{"compound": "Ag2HgSiS2Se2", "space_group": "Fmm2", "method": "SCAN", "hole mass (harmonic mean over directions) [m_e]": 0.698}
{"compound": "K2SCl4I2", "space_group": "I4/m, no. 87", "method": "DFT-r2SCAN", "hole mass (harmonic mean over directions) [m_e]": 1.357, "highest zone-centre vibration of the computed cell [cm⁻¹]": 325.0}
{"compound": "RbAgTe", "space_group": "P-6m2", "method": "DFT-r2SCAN", "hole mass (harmonic mean over directions) [m_e]": 0.261}
{"compound": "LaZrBiO6", "space_group": "P312", "method": "DFT-PBEsol", "remark": "doubtful", "hole mass (harmonic mean over directions) [m_e]": 3.227}
{"compound": "In2GaAl2Sb5", "space_group": "I-4m2", "method": "DFT (LDA)", "hole mass (harmonic mean over directions) [m_e]": 0.073}
{"compound": "Sb2InGaS6", "space_group": "R3, no. 146", "method": "WC", "hole mass (harmonic mean over directions) [m_e]": 0.559}
{"compound": "TiSn3S8 (titanium tin sulfide)", "space_group": "R-3m, no. 166", "method": "DFT-PBEsol", "hole mass (harmonic mean over directions) [m_e]": 0.810, "shear modulus (Hill average) [GPa]": 25.44, "Young's modulus (Hill average) [GPa]": 63.25, "elastic constant C11 [GPa]": 75.33, "elastic constant C12 [GPa]": 22.76}
{"compound": "SnHfO3 (tin hafnium oxide)", "space_group": "R3m, no. 160", "method": "DFT-r2SCAN", "hole mass (harmonic mean over directions) [m_e]": 0.968}
{"compound": "GaAl2SbAs2", "space_group": "Imm2, no. 44", "method": "DFT-r2SCAN", "remark": "doubtful", "hole mass (harmonic mean over directions) [m_e]": 0.208}
{"compound": "SnGe5N8", "space_group": "Pm, no. 6", "method": "DFT-HSE06", "remark": "doubtful", "hole mass (harmonic mean over directions) [m_e]": 5.292}
{"compound": "Ag2AsPN4", "space_group": "I-4, no. 82", "method": "DFT-PBEsol", "remark": "doubtful", "hole mass (harmonic mean over directions) [m_e]": 1.421}
{"compound": "KTaAs2 (potassium tantalum arsenide)", "space_group": "I-42d, no. 122", "method": "WC", "hole mass (harmonic mean over directions) [m_e]": 0.564}
{"compound": "SrCO3", "space_group": "R3m, no. 160", "method": "SCAN", "hole mass (harmonic mean over directions) [m_e]": 1.832}
{"compound": "CdI2Cl", "space_group": "C2, no. 5", "method": "DFT-HSE06", "hole mass (harmonic mean over directions) [m_e]": 1.032, "shear modulus (Hill average) [GPa]": 1.78, "Young's modulus (Hill average) [GPa]": 4.42, "highest zone-centre vibration of the computed cell [cm⁻¹]": 237.1, "Poisson's ratio (Hill average)": 0.243, "longitudinal speed of sound in a polycrystal [km/s]": 1.207}
{"compound": "SrAgPO4", "space_group": "I-4, no. 82", "method": "AM05", "hole mass (harmonic mean over directions) [m_e]": 6.992}
{"compound": "LiTaNb2O8 (lithium tantalum niobium oxide)", "space_group": "Cm, no. 8", "method": "DFT-r2SCAN", "remark": "doubtful", "hole mass (harmonic mean over directions) [m_e]": 3.788}